With r2SCAN meta-GGA, we obtain for helium trapped by the aluminum vacancy in cobalt monoaluminide (CoAl) [Pm-3m, #221] (remark: not checked against measurements; run without spin, though r2SCAN would give the crystal moments) a log10 of the vacancy-to-host-atom ratio at which half of the helium is trapped at 100 °C of -51.8, a log10 of the vacancy-to-host-atom ratio at which half of the helium is trapped at 400 °C of -28.6 and a log10 of the vacancy-to-host-atom ratio at which half of the helium is trapped at 800 °C of -17.9.